DFT results

GGA-PBEsol predicts that FeGa2Te4 [P-42m, no. 111] (remark: not the ground state) has a lattice constant a of 5.851 angstrom, a length of lattice vector c of 5.954 angstrom, a density of 5.749 g/cc, a mean NN distance of 2.581 angstrom, a smallest first-neighbour distance of iron of 2.556 angstrom and a largest Fe–ligand distance in the first coordination shell of 2.556 angstrom.

GGA-PBEsol predicts that In6AlAs7 [I-4m2] has a lattice constant a of 4.266 angstrom, a length of lattice vector c of 42.08 angstrom, a density of 5.379 g/cc, a mean NN distance of 2.600 angstrom, a smallest first-neighbour distance of arsenic of 2.498 angstrom and a largest As–ligand distance in the first coordination shell of 2.636 angstrom.

GGA-PBEsol gives Ga2AlSb3 [P3m1] a lattice constant a of 4.340 angstrom, a length of lattice vector c of 10.60 angstrom, a density of 5.104 g/cc and a mean NN distance of 2.650 angstrom.

GGA-PBE predicts that Ru2CoPdSi8 [R-3m, no. 166] has a lattice constant a of 3.884 angstrom, a length of lattice vector c of 40.87 angstrom, a density of 5.524 g/cc and a mean NN distance of 2.391 angstrom.

GGA-PBEsol gives Rb4TiSe4 [P-43m] a lattice constant a of 6.827 angstrom, a density of 3.683 g/cc and a mean NN distance of 2.846 angstrom.

GGA-PBEsol predicts that Mg2ZrTiO6 [Pmm2] has a lattice constant a of 3.804 angstrom, a unit cell dimension b of 7.565 angstrom, a length of lattice vector c of 4.565 angstrom, a density of 3.587 g/cc and a mean NN distance of 1.920 angstrom.

GGA-PBE predicts that tetragonal BaTiO3 (external pressure of 5 GPa) has a lattice constant a of 3.978 angstrom, a length of lattice vector c of 4.073 angstrom, a density of 6.007 g/cc, a mean NN distance of 2.095 angstrom, a smallest first-neighbour distance of barium of 2.795 angstrom and a largest Ba–ligand distance in the first coordination shell of 2.899 angstrom. In experiments on BaTiO3 (P4mm) at ambient pressure, the density is 6.017 g/cm³. In experiments on BaTiO3 (perovskite, P4mm) at ambient pressure, a = 3.992 Å.

GGA-PBE gives InAlO3 [R32, no. 155] a lattice constant a of 5.240 angstrom, a length of lattice vector c of 13.76 angstrom, a density of 5.777 g/cc, a mean NN distance of 1.991 angstrom, a smallest first-neighbour distance of aluminum of 1.941 angstrom and a largest Al–ligand distance in the first coordination shell of 2.002 angstrom.

LDA gives MgSn2O4 [Imma, no. 74] a lattice constant a of 6.212 angstrom, a unit cell dimension b of 6.928 angstrom, a length of lattice vector c of 8.724 angstrom, a density of 5.763 g/cc and a mean NN distance of 2.084 angstrom.

r²SCAN predicts that In5PAs4 [I-4m2] has a lattice constant a of 4.294 angstrom, a length of lattice vector c of 30.28 angstrom, a density of 5.382 g/cc and a mean NN distance of 2.622 angstrom.

GGA-PBE predicts that Hf3FePd2Ga3 [P-6, no. 174] has a lattice constant a of 7.241 angstrom and a length of lattice vector c of 3.304 angstrom.

GGA-PBEsol gives Pb2ZrSnO6 [Amm2, no. 38] a lattice constant a of 4.127 angstrom, a unit cell dimension b of 8.210 angstrom, a length of lattice vector c of 8.303 angstrom, a density of 8.503 g/cc, a mean NN distance of 2.137 angstrom and a smallest first-neighbour distance of oxygen of 1.993 angstrom.